Calculated properties

We ran HSE06 on Na2HOCl (space group P21/m) (remark: doubtful) and found that its direction-averaged hole mass mh (harmonic mean) is 1.679 mₑ.
We ran SG4 on Ta5Ti (space group P2/m) and found that its calculated electronic band gap is 0.00 eV.